Computed values

orthorhombic TiTaSi$_{4}$ (space group F222, No. 22) by r2SCAN -> V/N 14 A^3/atom
Mn2FeOs2Ir (space group Pmma) by r2SCAN -> shear modulus 126 GPa, Young modulus 318 GPa